DFT results

a free-standing (100) film of 6 cation layers cut from antipolar orthorhombic (Pbca) Hf0.5Zr0.5O2, indexed on a 10.0 × 5.2 × 5.1 Å cell, Hf and Zr in alternate planes, in-plane lattice relaxed, with areas as cut, bare | HSE06 on r2SCAN+rVV10 geometries (remark: not checked against measurements; the k-mesh can miss a band edge) | electron affinity (from the bulk band edge, mean of both faces) 3.09 eV
quartz (silicon dioxide) (No. 154), C_O-F_i, charge 0, spin 1/2, about C1 symmetry, nucleus: O with 2 Si at 1.61 Å, 2.77 Å from the atom with the most spin | DFT-HSE06 | isotropic ¹⁷O hyperfine coupling a -6.64 MHz | axial ¹⁷O hyperfine coupling b (A∥ = a + 2b) -2.74 MHz | quadrupole coupling eQVzz/h of ¹⁷O -4.83 MHz | field-gradient asymmetry η 0.34 | net spin on the atom (in its Voronoi cell) 0.017 electrons | net s spin on the atom (in its PAW sphere) 0.001 electrons
Mo(110) with half a monolayer of O adsorbed at three-fold hollows in a (2×1) pattern, C atom (bonded to 3 H and C; 2.5 Å above the adsorbate-free surface's top heavy atom) of intact adsorbed acetylacetone (enol), surface coverage 0.89 nm⁻² | r2SCAN+rVV10 (remark: at best metastable, as a reacted form is lower) | bond length C-H 1.09 Å | bond length C-C 1.49 Å
SiI2N(C(CH3)(NCH3))(CH3)* → Me-amd* + SiI2* on Ni-terminated δ-Ni2Si(100) (b < a < c), Me-amd: N,N'-dimethylacetamidinate | RPBE//rev-vdW-DF2 (remark: not checked against measurements; a bond is so stretched that an adsorbate may be little more than its pieces) | reaction energy (each species adsorbed separately) -0.41 eV
gas-phase reaction e + WF2(NH2) → NH2⁺ + WF2 + 2e | CCSD(T)//ωB97X-D3(BJ) (remark: not checked against measurements; a ground state's spin is unsure) | thermochemical threshold energy at 0 K 14.92 eV
H loss from SiHOCH(CH2N(CH3)2)(CH3)* to give SiOCH(CH2N(CH3)2)(CH3)* + H* on the Ni/Si-terminated (111) facet of NiSi | harmonic transition-state theory on optB88-vdW//rev-vdW-DF2 (remark: the same calculation in rev-vdW-DF2 missed its lab check on barriers; the surface itself rearranges; the saddle has no imaginary mode on a rigid slab) | log10 of the forward rate constant in s⁻¹ (200 °C) 11.0 | log10 of the forward rate constant in s⁻¹ (300 °C) 11.3 | log10 of the forward rate constant in s⁻¹ (400 °C) 11.5
the aqueous half-reaction [Co(C2H7NO)(H2O)4]³⁺ + e⁻ ⇌ [Co(C2H7NO)(H2O)4]²⁺, ligand, in any protonation state: ethanolamine | ωB97M-V/SMD//B3LYP-D4 with 12 explicit outer waters (remark: the method's mean absolute error on like measurements is 0.19 V) | standard reduction potential vs SHE 1.43 V
a-Al2O3 with a surface OH coverage of 7.2 per nm², reaction [C4H12NSi]* + Mo(PhEt)2 → [C4H12NSi]Mo(PhEt)* + PhEt (Mo(PhEt)2 = bis(ethylbenzene)molybdenum) at a full inhibitor layer of bis(dimethylamino)dimethylsilane (bound by SiMe2(NMe2)2 + H* → SiC4H12N* + C2H7N; 1.8 per nm²), less one molecule per cell,, 1.11 nm² surface unit cell | optB88-vdW//r2SCAN+rVV10 (remark: not checked against measurements; one patch of a glass that a learned potential made; the slab has a lower form) | reaction energy (from the separated reactants to the separated products) 1.58 eV
amorphous InGaZnO4 (cooled at 3 K/ps), Ga atom (neighbours O at 1.87, 1.89, 1.93 and 2.01 Å; H at 1.71 Å; nearest metal Zn at 2.75 Å; 1.71 Å from the defect) at an O vacancy holding one H (charge +1; as H on metal; the missing O was bonded to 1 In, 1 Ga and 2 Zn; nearest metals Zn at 1.7 Å, Zn at 1.8 Å, Ga at 2.1 Å, In at 3.0 Å and Zn at 3.2 Å) | DFT-r2SCAN (remark: not checked against measurements; a learned potential made the glass; includes a lasting rearrangement of the glass; without the cell's charged background, about 0.2 eV higher per unit of positive charge; with the core hole its sign may differ) | initial-state Ga 1s binding-energy shift (relative to its element's mean in the defect-free film) 0.45 eV | initial-state Ga 1s binding-energy shift (relative to the same atom without the defect) 0.22 eV
adatom of O on free-standing puckered monolayer GeSe | rev-vdW-DF2 (remark: the same atoms are lower as another defect; not checked against measurements) | formation energy when neutral (from O2 gas) -0.95 eV
isolated neutral H–Sr atom pair, lowest state identified, negative values mean the strontium end is negative | scalar-relativistic r2SCAN | dipole moment (0.6 Å apart) 1.04 D | dipole moment (0.7 Å apart) 1.35 D | dipole moment (0.8 Å apart) 1.42 D | dipole moment (0.9 Å apart) 0.67 D | dipole moment (1 Å apart) 0.96 D | dipole moment (1.1 Å apart) 1.10 D
a shorted capacitor of tetragonal (P4mm) BaTiO3 (001) between Cr(001) electrodes, 17 cation planes thick, ending in BaO, bcc Cr strained to fit the film, abrupt single-domain model, polarity named as it started, planes counted from the interface that the polarization points away from | r2SCAN+rVV10 (remark: not checked against measurements; the film lost most of its polarization as it relaxed) | out-of-plane polar cation-anion offset in cation plane 1 0.57 Å | out-of-plane polar cation-anion offset in cation plane 2 0.25 Å | out-of-plane polar cation-anion offset in cation plane 3 0.19 Å | out-of-plane polar cation-anion offset in cation plane 4 0.18 Å | out-of-plane polar cation-anion offset in cation plane 5 0.13 Å | out-of-plane polar cation-anion offset in cation plane 6 0.14 Å
monoclinic (P21/c) HfO2 with Nb on 6.25% of the cation sites and N on 3.12% of the anion sites, stress-free, one quasi-random Hf30Nb2O62N2 cell | r2SCAN+rVV10 | mean static permittivity (at fixed strain) 18.3 | lowest principal static permittivity (at fixed strain) 14.6 | middle principal static permittivity (at fixed strain) 19.5 | highest principal static permittivity (at fixed strain) 20.8
BaAg2Sn2 (I4/mmm), r2SCAN structure | PBEsol + Boltzmann transport with a constant mean free path (remark: not checked against measurements) | transverse orbital magnetoresistance Δρ/ρ (averaged over three axes, with field times mean free path at 100 T nm) 0.89 % | transverse orbital magnetoresistance Δρ/ρ (averaged over three axes, with field times mean free path at 1000 T nm) 27 % | longitudinal orbital magnetoresistance Δρ/ρ (averaged over three axes, with field times mean free path at 100 T nm) 0.26 % | longitudinal orbital magnetoresistance Δρ/ρ (averaged over three axes, with field times mean free path at 1000 T nm) 8.9 %
wurtzite GaN (P63mc), O on N's site next to a vacancy of Ga, charge -1, spin 1/2, about C1 symmetry, nucleus: Ga with 4 N at 1.92 to 1.95 Å, 1.92 Å from the atom with the most spin | PBEsol on HSE06 geometries (remark: the isotropic part lacks core polarization) | isotropic ⁶⁹Ga hyperfine coupling a -78.5 MHz | axial ⁶⁹Ga hyperfine coupling b (A∥ = a + 2b) 0.59 MHz
amorphous In-Ga-Zn oxide (In:Ga:Zn = 1:1:4), O atom (bonded to 1 In and 4 Zn; to 4 Zn without the defect; 3.32 Å from the defect) at an O vacancy (charge +2; the missing O was bonded to 2 Ga and 1 Zn; nearest metals Zn at 2.6 Å, Ga at 3.0 Å, Zn at 3.1 Å, Ga at 3.1 Å and In at 3.1 Å) | DFT-r2SCAN (remark: such values missed their lab check; a learned potential made the glass; includes a lasting rearrangement of the glass) | quadrupole coupling C_Q of ¹⁷O 2.54 MHz | field-gradient asymmetry η 0.64